{"formula": "BiRa4Sn", "sg": "I4mm", "xc": "DFT-r2SCAN", "bulk modulus [GPa]": 20}
{"formula": "Mg5Ni5Sb", "sg": "P3m1", "xc": "DFT-r2SCAN", "bulk modulus [GPa]": 95}
{"formula": "Al4C4Hf", "sg": "P-3m1", "xc": "DFT-r2SCAN", "bulk modulus [GPa]": 188}
{"formula": "BiSe2Ta", "sg": "P-6m2", "xc": "r2SCAN+rVV10", "bulk modulus [GPa]": 80}
{"formula": "Ca2Na", "sg": "P-3m1", "xc": "DFT-r2SCAN", "bulk modulus [GPa]": 14}
{"formula": "Fe2KTe2", "sg": "Cmmm", "xc": "DFT-r2SCAN", "bulk modulus [GPa]": 31}
{"formula": "NaCa3Gd4Ti3Ta4NbO28", "sg": "P1", "xc": "DFT-r2SCAN", "bulk modulus [GPa]": 149}
{"formula": "O6Pt2Ti", "sg": "P321", "xc": "r2SCAN+U", "bulk modulus [GPa]": 244}
{"formula": "BaTa2Nb5O9", "sg": "P4/mmm", "xc": "DFT-PBEsol", "bulk modulus [GPa]": 228}
{"formula": "BBr3Mo8S16", "sg": "R3", "xc": "r2SCAN+rVV10", "bulk modulus [GPa]": 43}
{"formula": "Na2NiHfO4", "sg": "P2/m", "xc": "DFT-r2SCAN", "bulk modulus [GPa]": 116}
{"formula": "Al5Zn", "sg": "P63/mmc", "xc": "DFT-r2SCAN", "bulk modulus [GPa]": 92}